According to HSE06 hybrid DFT, KGaBr6 (space group P1) (under uniaxial strain of -3% in the [001] direction) has a calculated smallest valence-to-conduction band gap at the same k-point of 3.448 eV. According to M06-2X, ordered Sr2Sn0.5Ge0.5O4 (space group Cmmm) has a calculated smallest valence-to-conduction band gap at the same k-point of 8.000 eV.